First-principles data

At the RPBE//rev-vdW-DF2 level, the reaction Ru(chd)(CO)3* → Ru(cyclo[CH2CHCHCHCHCH])(CO)3* + H* on Ru(0001) precovered with 7.5 CO per nm² (1.59 nm² cell, chd: 1,3-cyclohexadiene) (remark: this method puts whole depositions too far uphill) shows a reaction energy (each species adsorbed separately) of 0.48 eV.
At the RPBE//rev-vdW-DF2 level, Al(CH3)2* + MoF6* → Al(CH3)2F* + MoF5* on Mo(111) (remark: this method puts whole depositions too far uphill) shows a reaction energy (each species adsorbed separately) of -2.12 eV.